Calculated properties

Calculations on the (10-10) surface plane of CoPtCu4 (P-3m1, trigonal) (6.7 Å thick film) with LDA yield a work function of 4.92 eV.
With BEEF-vdW, we obtain for a (0001) film of TiCo3 (approximately 8 Å thick, with Ta on the outermost Ti sites) a work function of 5.12 eV.
With r2SCAN+D3(BJ), we obtain for the (001) surface plane of TaIrSi (Pnma, orthorhombic) (7.3 Å thick film) a work function of 4.66 eV.
Calculations on the (110) surface of YHf4Ru5 (P4/mmm) (4.6 Å film) with LDA yield a work function of 3.97 eV.
Calculations on the (110) surface plane of Sc4Rh5In (P4/mmm, tetragonal) (4.5 Å thick film) with r2SCAN (remark: doubtful) yield a work function of 4.08 eV.
Calculations on the (100) surface of EuPtGe3 (I4mm) (4.4 Å film) with HSE06 yield a work function of 4.35 eV.
Calculations on the (101) surface plane of TiNb4Mo5 (P4/mmm, tetragonal) (12.5 Å thick film) with PBEsol yield a work function of 3.90 eV.
Calculations on the (110) surface plane of InNiGe (F-43m, cubic) (4.2 Å thick film) with LDA yield a work function of 4.62 eV.
With LDA, we obtain for the (100) surface plane of Ag2CuSnTe4 (I-42m, tetragonal) (12.2 Å thick film) a work function of 4.86 eV.
With rev-vdW-DF2, we obtain for a (110) film of Hf4C3N (about 11 Å thick ({100} on the underlying cubic axes)) a work function of 3.77 eV.
Calculations on the (001) surface plane of TiVO4 (C2/m, monoclinic) (6.2 Å thick film) with AM05 yield a work function of 5.07 eV.
With SCAN+rVV10, we obtain for the (101) surface plane of LaPdBi2 (P4/nmm, tetragonal) (8.4 Å thick film) a work function of 4.29 eV.
Calculations on the (100) surface plane of ScRhAu2 (I-4m2, tetragonal) (4.0 Å thick film) with r2SCAN yield a work function of 4.27 eV.
Calculations on the (100) surface plane of LaScIn (P4/nmm, tetragonal) (9.4 Å thick film) with PBEsol yield a work function of 2.96 eV.
With WC, we obtain for the (101) surface plane of ThCr2Si2-type BaRh2As2 (3.8 Å thick film) a work function of 4.00 eV.
With rev-vdW-DF2, we obtain for the (100) surface plane of TiRhSi (Pnma, orthorhombic) (9.3 Å thick film) a work function of 3.61 eV.